First-principles data

a-GaZnO (Ga:Zn = 1:1), O atom (bonded to 1 Ga and 3 Zn; 3.09 Å from the defect) at an O vacancy holding one H (charge +1; as H on metal; the missing O was bonded to 2 Ga and 1 Zn; nearest metals Ga at 1.8 Å, Ga at 1.9 Å, Zn at 2.6 Å, Zn at 2.9 Å and Ga at 3.3 Å) / HSE06 on r2SCAN geometries (remark: such values missed their lab check; a learned potential made the glass) / electric quadrupole coupling constant C_Q of the O-17 nucleus: 2.13 MHz
a-GaZnO (Ga:Zn = 2:1), O atom (of a hydroxyl; neighbours Ga at 1.84 Å (which has 4 O), Ga at 1.93 Å (5 O); H at 1.008 Å; 1.01 Å from the defect) at interstitial H (charge +1; as a hydroxyl; nearest metals Ga at 2.3 Å, Ga at 2.5 Å, Ga at 2.5 Å, Ga at 2.7 Å and Zn at 2.8 Å) / r²SCAN (remark: such values missed their lab check; a learned potential made the glass; includes a lasting rearrangement of the glass) / electric quadrupole coupling constant C_Q of the O-17 nucleus: 6.38 MHz / electric-field-gradient (EFG) asymmetry η: 0.39